DFT results

Formula; Case; Theory; Remark; Result
a-In–Ga–Zn–O with cation ratio In:Ga:Zn = 1:3:6; "O atom (bonded to 2 Ga and 2 Zn; 2.84 Å from the defect) at interstitial H (charge -1; as a hydroxyl; nearest metals Zn at 2.4 Å, Ga at 2.4 Å, Ga at 2.6 Å, Ga at 2.8 Å and Zn at 3.1 Å)"; LAK on r²SCAN geometries; "such values missed their lab check; a learned potential made the glass; metals trap two of the electrons, and in HSE06 such forms are almost never as stable as charge +1"; ¹⁷O C_Q -1.86 MHz
amorphous oxide of In and Ga in the atomic ratio 2:1; O atom (bonded to 3 In and 1 Ga at 1.94 to 2.34 Å), quenched, defect-free, sample ID 6; DFT-r2SCAN; "such values missed their lab check; a learned potential made the glass"; "¹⁷O C_Q -2.62 MHz; EFG asymmetry parameter η 0.75"